rhombohedral CdHg3Te5Zn(11-20) surface in R3m (6.8 Å thick) was studied in BEEF-vdW, where its EA equals 4.26 eV.